DFT results

At the optB86b-vdW on r2SCAN geometries level, Fe migration by the vacancy mechanism in Ti2CN (space group I41/amd) (an ordered alloy, on Ti's site, paired with a vacancy of Ti) shows a local magnetic moment on Fe in the transition state of 1.34 Bohr magnetons.